Simulation summary

According to PET-MAD corrected by r2SCAN, by classical dynamics, rhombohedral CuZrNS (space group R-3m, #166) (element: Cu, temperature: 600, vacancies: 0) has a log₁₀ D*_Cu (600 K, perfect crystal, value or upper limit) of -7.00 log₁₀ of cm²/s, a log₁₀ Cu-ion conductivity (or upper bound) of the defect-free crystal at 600 K from MD with a DFT-corrected potential of -1.94 S/cm and an activation energy for Cu diffusion in the perfect crystal from MD with a DFT-corrected potential of 0.58 eV.
At the PET-MAD corrected by r2SCAN, by classical dynamics level, β-Cu2Se (element: Cu, temperature: 600, vacancies: 0) shows a log₁₀ D*_Cu (600 K, perfect crystal, value or upper limit) of -4.83 log₁₀ of cm²/s and an activation energy for Cu diffusion in the perfect crystal from MD with a DFT-corrected potential of 0.16 eV.